DFT results

Q: What does r²SCAN give for YMnSe3 in Pnma?
A: The electrons per atom (filled shells, Y 4d) is 1.8, the electrons per atom (filled shells, Mn 3d) is 5.3, the band centre from the Fermi level (filled shells, Mn 3d) is -3.54 eV, the electrons per atom (filled shells, Se 4p) is 4.7 and the band centre from the Fermi level (filled shells, Se 4p) is -3.33 eV.

Task: estimate the r2SCAN+rVV10 result for GeI₃Br₄ in Amm2, orthorhombic.
Answer: electrons per atom (filled shells, Ge 4s) 1.2, band centre from the Fermi level (filled shells, Ge 4s) -11.21 eV, electrons per atom (filled shells, Ge 4p) 2.1, electrons per atom (filled shells, I 5p) 5.0, band centre from the Fermi level (filled shells, I 5p) -2.75 eV and electrons per atom (filled shells, Br 4p) 5.2

Task: estimate the r²SCAN result for BaRu3O9 in P21/m.
Answer: electrons per atom (filled shells, Ba 5p) 5.9, band centre from the Fermi level (filled shells, Ba 5p) -11.04 eV, electrons per atom (filled shells, Ru 4d) 5.6, band centre from the Fermi level (filled shells, Ru 4d) -4.76 eV, electrons per atom (filled shells, O 2p) 4.8 and band centre from the Fermi level (filled shells, O 2p) -3.75 eV

Task: estimate the r²SCAN result for YFe₆Ga₆ in Immm, orthorhombic.
Answer: electrons per atom (filled shells, Ga 4p) 2.3 and band centre from the Fermi level (filled shells, Ga 4p) -3.48 eV

Q: What does r²SCAN give for Li₄RhIrGa₂ in P4̄m2, tetragonal?
A: The electrons per atom (filled shells, Ga 4p) is 2.4 and the band centre from the Fermi level (filled shells, Ga 4p) is -2.93 eV.

Task: estimate the r2SCAN+rVV10 result for Cs₂PaPu₂Se₆ in C2/m, monoclinic.
Answer: electrons per atom (filled shells, Pu 5f) 5.3, band centre from the valence band top (filled shells, Pu 5f) -1.27 eV, electrons per atom (filled shells, Se 4p) 4.6 and band centre from the valence band top (filled shells, Se 4p) -3.00 eV

Q: What does r2SCAN+U give for LaYCr₂O₈ in I4̄m2, tetragonal?
A: The electrons per atom (filled shells, La 5d) is 1.1, the band centre from the valence band top (filled shells, La 5d) is -4.61 eV, the electrons per atom (filled shells, La 4f) is 0.2, the band centre from the valence band top (filled shells, La 4f) is -3.67 eV, the electrons per atom (filled shells, Y 4d) is 1.1 and the band centre from the valence band top (filled shells, Y 4d) is -4.65 eV.

Q: What does r²SCAN give for Zr₆FeSb₂ in P6̄2m, hexagonal?
A: The electrons per atom (filled shells, Sb 5p) is 3.6 and the band centre from the Fermi level (filled shells, Sb 5p) is -3.61 eV.

Task: estimate the r²SCAN result for LaRuSn in Pnma, orthorhombic.
Answer: electrons per atom (filled shells, Sn 5s) 1.3, band centre from the Fermi level (filled shells, Sn 5s) -7.55 eV, electrons per atom (filled shells, Sn 5p) 2.6 and band centre from the Fermi level (filled shells, Sn 5p) -2.61 eV

Task: estimate the r²SCAN result for ScHf2Ni9 in P4/mmm.
Answer: electrons per atom (filled shells, Sc 3d) 2.1, band centre from the Fermi level (filled shells, Sc 3d) -2.46 eV, electrons per atom (filled shells, Hf 5d) 3.3, band centre from the Fermi level (filled shells, Hf 5d) -3.13 eV, electrons per atom (filled shells, Ni 3d) 8.9 and band centre from the Fermi level (filled shells, Ni 3d) -1.84 eV

Q: What does r²SCAN give for ZrTaW₄ in F4̄3m, cubic?
A: The electrons per atom (filled shells, Zr 4d) is 3.0, the band centre from the Fermi level (filled shells, Zr 4d) is -2.26 eV, the electrons per atom (filled shells, Ta 5d) is 3.8, the band centre from the Fermi level (filled shells, Ta 5d) is -2.20 eV, the electrons per atom (filled shells, W 5d) is 5.0 and the band centre from the Fermi level (filled shells, W 5d) is -2.80 eV.

Task: estimate the r2SCAN+rVV10 result for C6H4N2O7U in C2.
Answer: electrons per atom (filled shells, U 6d) 1.7, band centre from the valence band top (filled shells, U 6d) -3.46 eV, electrons per atom (filled shells, U 5f) 2.6, band centre from the valence band top (filled shells, U 5f) -1.66 eV, electrons per atom (filled shells, C 2p) 2.4 and band centre from the valence band top (filled shells, C 2p) -5.50 eV